First-principles data

formula, symmetry, theory, result
dhcp Y, P6₃/mmc, DFT (r2SCAN), nearest neighbours (Y–Y) 3.62 Å
monoclinic In1 Pd2 Sn1 Sr1, P2₁/m, DFT (r2SCAN), unscreened plasma energy of free electrons 4.88 eV; least unscreened plasma energy over polarisations 4.34 eV; lowest plasmon 10.99 eV; plasmonic quality −ε1/ε2 at 633 nm 1.1; sunlight absorbed by an opaque piece 31 %; daylight through a 10 nm film 44 %